Nb3Zn [Pm-3n, cubic], zinc-site gallium (GaZn), substitution level 1/8 by DFT-PBEsol -> density of states within about 0.4 eV of the Fermi level 1.248 states/eV per atom
CaCu2Zn2 [I4/mmm, tetragonal] by DFT-PBEsol -> density of states within about 0.4 eV of the Fermi level 0.459 states/eV per atom
θ-tantalum mononitride [P-6m2, hexagonal], tantalum-site arsenic (AsTa), substitution level 1/18 by r2SCAN+SOC -> density of states within about 0.4 eV of the Fermi level 0.096 states/eV per atom
Sr3MgP [Pm-3m, cubic], neutral antisite magnesium on the strontium sublattice (MgSr), 40-atom supercell by HISS -> density of states within about 0.4 eV of the Fermi level 0.671 states/eV per atom